Q: What does r2SCAN with spin–orbit coupling give for CuMn5S8 (F-43m)?
A: The Cu orbital moment for magnetization along the a axis is 0.020 μ_B.